We ran PET-OMAD-S (machine-learned potential) on Mg substituting for In (3-fold site) in Ba2AgIn2 (C2/m) (1 in 12) and found that its substitution energy E_sub is 0.68 eV.
When P_S (site 5 of 6) in trigonal VWS3Te (P3m1, trigonal) (substituted fraction x = 1/18) is calculated with r²SCAN (remark: doubtful: it includes the strain energy of another functional's geometry), the substitution energy E_sub is 1.15 eV.
When Ta_Ti in monoclinic Fe2TiO5 (iron(III) titanate) (C2/c, monoclinic) (substituted fraction x = 1/4) is calculated with GGA-PBEsol (remark: doubtful), the substitution energy E_sub is 0.46 eV.
When Y_Nb in A15 niobium stannide (substituted fraction x = 1/24) is calculated with MS-B86bl (remark: doubtful: it includes the strain energy of another functional's geometry), the substitution energy E_sub is 1.02 eV.